First-principles data

BaGa2S6Sn (C2/c, no. 15) was studied in r2SCAN+rVV10, where its bulk over shear modulus equals 2.44, its longitudinal sound speed equals 4.45 km/s, its transverse sound speed equals 2.29 km/s, its mean sound speed equals 2.56 km/s, its Debye temperature equals 266 K and its minimum lattice thermal conductivity equals 0.61 W/(m K).

In3O7V (Cmcm, no. 63) was studied in r2SCAN, where its elastic constant (C44) equals 93.9 GPa, its elastic constant (C55) equals 80.5 GPa and its elastic constant (C66) equals 23.9 GPa.

Within r2SCAN, Ca2O7S2 (P-1, no. 2) is found to have an electron density of states mass of 3.1 m_e, an effective density of conduction states at 300 K of 1.4e+20 per cm³, a distance to the next conduction band of 0.16 eV, a hole mass of 6.2 m_e, a hole density of states mass of 6.4 m_e and an effective density of valence states at 300 K of 4.1e+20 per cm³.

Within r2SCAN, CaNi6Zn6 (Immm, no. 71) is found to have a permittivity at 633 nm (ε1) of -9.5 and a permittivity at 633 nm (ε2) of 16.

Within r2SCAN, GaSc2Te (Cmcm, no. 63) is found to have an interband ε2 (0.5 eV) of 28, an interband ε2 (0.75 eV) of 24, an interband ε2 (1 eV) of 23, an interband ε2 (1.25 eV) of 15, an interband ε2 (1.5 eV) of 17 and an interband ε2 (2 eV) of 10.

Rb3Sm2Te6Tm (C2/m, no. 12) was studied in r2SCAN+rVV10, where its volume equals 37.2 Å³ per atom.

Within r2SCAN+rVV10, AgInP2Se6 (P-31c, no. 163) is found to have a shear modulus of 16.3 GPa, a Young's modulus of 41.3 GPa, a Poisson ratio of 0.27, a density of 5.14 g/cm³, a hydrostatic bulk modulus of 24.7 GPa and a universal anisotropy index of 2.2.

AlSi3W2 (P4mm, no. 99) was studied in r2SCAN, where its states at the Fermi level per eV per atom of its element (W 5d) equals 0.79, its states at the Fermi level per eV per atom of its element (Al 3p) equals 0.081 and its states at the Fermi level per eV per atom of its element (Si 3p) equals 0.060.

AuBaInMg2 (I4mm, no. 107) was studied in r2SCAN, where its electrons per atom (filled shells, In 5p) equals 3.3 and its band centre from the Fermi level (filled shells, In 5p) equals -1.56 eV.

C16H15ClN2OS (P-1, no. 2) was studied in r2SCAN+rVV10, where its field gradient Vzz (O) equals -15.4 ×10²¹ V/m², its field gradient's asymmetry (O) equals 0.07, its quadrupole coupling size (O) equals 9.52 MHz, its highest NQR line (O) equals 2.85 MHz, its field gradient Vzz (S) equals 20.4 ×10²¹ V/m² and its field gradient's asymmetry (S) equals 0.76.

Within r2SCAN+U, FeV2O6 (C2/m) is found to have a mean Bader charge (Fe) of 1.57 e, a mean Bader charge (V) of 2.34 e and a mean Bader charge (O) of -1.04 e.

Within r2SCAN, Tb2CdGe2 (P4/mbm) is found to have a field gradient Vzz (Cd) of -3.66 ×10²¹ V/m², a field gradient's asymmetry (Cd) of 0.00, a field gradient Vzz (Ge) of -11.4 ×10²¹ V/m², a field gradient's asymmetry (Ge) of 0.38, a quadrupole coupling size (Ge) of 54.0 MHz and a highest NQR line (Ge) of 8.90 MHz.